{"formula": "monoclinic Ti4C2SnPb", "sg": "No. 10", "xc": "HSE06", "isotropic aggregate VP [km/s]": 5.498, "vt (polycrystal) [km/s]": 2.965, "elastic Debye temperature θD [K]": 398.0}
{"formula": "Cd3AlGa2As3Se3", "sg": "Cm", "xc": "PBEsol", "isotropic aggregate VP [km/s]": 4.247, "vt (polycrystal) [km/s]": 2.243, "elastic Debye temperature θD [K]": 254.6}
{"formula": "orthorhombic GaAl4AsSb4", "sg": "No. 44", "xc": "PBEsol", "isotropic aggregate VP [km/s]": 4.676, "vt (polycrystal) [km/s]": 2.637, "elastic Debye temperature θD [K]": 288.4}
{"formula": "cubic TiVFeCo", "sg": "No. 216", "xc": "SevenNet-0 (machine-learned potential)", "isotropic aggregate VP [km/s]": 5.510, "vt (polycrystal) [km/s]": 2.055, "elastic Debye temperature θD [K]": 297.5}
{"formula": "L12 TaIr3", "xc": "PET-MAD-S 1.6 (machine-learned potential)", "isotropic aggregate VP [km/s]": 5.106, "vt (polycrystal) [km/s]": 3.142, "elastic Debye temperature θD [K]": 419.8}
{"formula": "monoclinic IrPtPd2Ge4", "sg": "No. 6", "xc": "PBEsol", "isotropic aggregate VP [km/s]": 4.653, "vt (polycrystal) [km/s]": 2.368, "elastic Debye temperature θD [K]": 315.2}
{"formula": "rhombohedral Y2Co3Rh", "sg": "No. 166", "xc": "PBEsol", "remark": "not the ground state", "isotropic aggregate VP [km/s]": 4.605, "vt (polycrystal) [km/s]": 2.343, "elastic Debye temperature θD [K]": 315.2}
{"formula": "monoclinic In3GaAl3N7", "sg": "No. 8", "xc": "PET-OMAD-S (machine-learned potential)", "isotropic aggregate VP [km/s]": 6.891, "vt (polycrystal) [km/s]": 3.719, "elastic Debye temperature θD [K]": 531.4}